Calculated properties

[mBEEF] Ni2RhAl3 in P3m1: average volume per atom = 13 Å3/atom
[SCAN] BiMgRbCl6 in P312, No. 149: absorption edge at α = 10 μm⁻¹ = 4.373 eV, 589 nm reflectivity = 9.447 %, index of refraction at 589 nm = 1.887, optical constant k at λ = 589 nm = 0.000, index of refraction at 193 nm = 0.935, optical constant k at λ = 193 nm = 0.950
[HSE06] BiPd2Te3 in P-3m1, No. 164: near-Fermi-level density of states (DOS, window half-width ≈ 0.4 eV) = 0.415 states/eV per atom
[rVV10] C5H6N2O4 in P-1, No. 2, at 6 GPa: average volume per atom = 8 Å3/atom
[r²SCAN] CoAuSn2 in P-3m1: average volume per atom = 19 Å3/atom
[BLYP] CuNaS in P63/mmc, No. 194: orientationally averaged effective hole mass (harmonic average) = 0.271 m0
[SG4] TiGe in P4/mmm (remark: doubtful: the cell is unstable against strain in DFT): elastic modulus C11 = 218.4 GPa, elastic modulus C12 = 66.64 GPa, elastic modulus C13 = 98.73 GPa, elastic modulus C33 = 226.7 GPa, elastic modulus C44 = 40.21 GPa
[LDA] Rb3K3H4F2 in C2, No. 5: calculated minimum direct band gap = 3.346 eV
[EAM (force field)] Pd4Pt3 in R3, No. 146: modulus of rigidity (Hill average) = 64.30 GPa, E_VRH = 178.5 GPa, elastic modulus C11 = 365.2 GPa, elastic modulus C12 = 223.5 GPa, elastic modulus C13 = 207.8 GPa, elastic modulus C33 = 374.0 GPa
[AM05] Pt4IrCo in Cmmm, No. 65: magnetic moment per atom = 0.5 μ_B/atom
[PBEsol] Co4NbB2 in Cmmm, No. 65, no spin: cell parameter a = 3.356 Å, cell parameter along the b axis = 11.89 Å, unit-cell edge length c = 3.358 Å, density = 8.681 g cm⁻³, ⟨dNN⟩ = 2.054 Å
[r²SCAN] PbBaBr in R-3m, No. 166: calculated energy band gap = 0.0 eV